Simulation summary

With r²SCAN+rVV10, we obtain for a β-platinous iodide(100) slab (I-terminated, with Pt, I and I beneath) a filled surface states above valence top of 0.12 eV and a tensile surface stress averaged over directions of 0.0 N/m.